Formula & Space group & Functional & Result \\
\hline
AlInMgZr & Pmmm, no. 47 & DFT (r2SCAN) & reflectivity at 450 nm 51 %; reflectivity at 550 nm 54 %; reflectivity at 633 nm 53 %; reflectivity at 650 nm 52 % \\
Cs2YGaI6 & Fm-3m & r2SCAN+rVV10 shifted to the HSE06 gap & absorption threshold for vertical transitions at α = 10 μm⁻¹ 3.96 eV; direct-transition absorption coefficient α(589 nm) 0.00 per μm; limiting efficiency of a 0.5-micrometre-thick solar cell based on the direct absorption spectrum 2.1 % \\
Cd2Ge7O16 & P-4b2, no. 117 & DFT (r2SCAN) & first-order pressure coefficient of the electronic gap 58.5 meV/GPa; calculated slope of Eg versus the natural logarithm of volume -7.70 eV; calculated volume deformation potential of the minimum direct band gap -7.46 eV; bulk modulus 131 GPa \\
AgF5Rb2 & P4/mmm, no. 123 & r2SCAN shifted to the HSE06 gap & ordinary refractive index at 589 nm 1.67; refractive index along the c axis at 589 nm 2.87 \\
Cd2O8Pt3 & R-3m, no. 166 & DFT (r2SCAN) & ΔEf -0.89 eV/atom \\
stannite Cu2S4SiZn & I-42m, no. 121 & DFT (r2SCAN) & average QTAIM charge of Cu 0.53 e; average QTAIM charge of Zn 0.97 e; average QTAIM charge of Si 2.62 e; average QTAIM charge of S -1.17 e \\
CuInZr2 & I4/mmm, no. 139 & DFT (r2SCAN) & EFG tensor eigenvalue Vzz for Cu 0.14 ×10²¹ V/m²; ηQ(Cu) 0.00; magnitude of CQ(Cu) 0.745 MHz; highest-frequency Cu NQR line 0.373 MHz; EFG tensor eigenvalue Vzz for In 0.79 ×10²¹ V/m²; ηQ(In) 0.00 \\
As2Ni7P2Si & I4/mmm, no. 139 & DFT (r2SCAN) & interband contribution to ε2 at 3 eV 12; interband contribution to ε2 at 5 eV 6.3 \\
AlAsTe & Pca21 & r2SCAN with spin–orbit coupling & r²SCAN bandgap including SOC 0.61 eV \\
Al2NbV2 & C2/m, no. 12 & DFT (r2SCAN) & niobium 4d occupation number per atom 4.5; centroid of the occupied Nb 4d PDOS (EF = 0) -1.98 eV; vanadium 3d occupation number per atom 3.9; centroid of the occupied V 3d PDOS (EF = 0) -1.38 eV; aluminum 3p occupation number per atom 2.3; centroid of the occupied Al 3p PDOS (EF = 0) -2.98 eV \\
Al5Au5Ba2 & Amm2, no. 38 & DFT (r2SCAN) & average QTAIM charge of Ba 1.30 e; average QTAIM charge of Au -1.99 e; average QTAIM charge of Al 1.47 e \\
Mn5O8V & C2/m, no. 12 & r2SCAN+U & manganese 3d occupation number per atom 5.1; centroid of the occupied Mn 3d PDOS (E_VBM = 0) -2.78 eV; vanadium 3d occupation number per atom 2.9; centroid of the occupied V 3d PDOS (E_VBM = 0) -4.84 eV; oxygen 2p occupation number per atom 5.1; centroid of the occupied O 2p PDOS (E_VBM = 0) -3.97 eV \\
CuMgMn4O8 & P1 & r2SCAN+U & EFG tensor eigenvalue Vzz for Cu -15.4 ×10²¹ V/m²; ηQ(Cu) 0.74; magnitude of CQ(Cu) 81.8 MHz; highest-frequency Cu NQR line 44.5 MHz; EFG tensor eigenvalue Vzz for Mg -0.66 ×10²¹ V/m²; ηQ(Mg) 0.52 \\
AlBeCrMn & F-43m, no. 216 & DFT (r2SCAN) & ΔEf -0.15 eV/atom \\
C18H16FN & P-1 & r2SCAN+rVV10 & hole effective mass at 21° from [110] 6.6 m_e; effective hole mass along a direction tilted 7° from the c axis 23 m_e \\
Rb3NaPa2Te6 & C2/m & r2SCAN+rVV10 & distance between the nearest protactinium and tellurium atoms 3.10 Å; distance between the nearest sodium and tellurium atoms 3.26 Å; distance between the nearest rubidium and tellurium atoms 3.55 Å \\
NSnU & P4/nmm, no. 129 & DFT (r2SCAN) & average QTAIM charge of U 2.04 e; average QTAIM charge of Sn -0.48 e; average QTAIM charge of N -1.56 e \\
Al2CePd2 & P4/nmm, no. 129 & DFT (r2SCAN) & bulk resistivity times mean free path along the axis where the product is largest 32.9 ×10⁻¹⁶ Ω m²; transport spin polarization -6 % \\
GdCuOTe & P4/nmm & DFT (r2SCAN) & density of states effective mass for electrons 4.4 m_e; 300 K effective density of conduction-band states NC 2.3e+20 cm^-3; energy separation to the next conduction band of the same spin 0.08 eV; effective mass (holes) 0.54 m_e; hole DOS mass mdh 2.4 m_e; effective density of states in the valence band at room temperature 9.5e+19 cm^-3 \\
ZrMn4Ni15 & P4/mmm & r2SCAN with spin–orbit coupling & net spin magnetization 1.11 T \\
Al8EuFe4 & I4/mmm, no. 139 & DFT (r2SCAN) & total magnetic moment per atom 0.07 μ_B/atom \\
Bi2Cl7Cs & Cmmm, no. 65 & r2SCAN+rVV10 shifted to the HSE06 gap & a-axis refractive index at 589 nm 2.14; nb(589 nm) 2.20; refractive index along the c axis at 589 nm 2.34 \\
Ca2Pd3P3 & Immm & DFT (r2SCAN) & average interband ε₂ between 800 and 2500 nm 22 \\
Ir2Te6V & C2/m, no. 12 & hybrid DFT (HSE06) & calculated Eg^dir 0.24 eV \\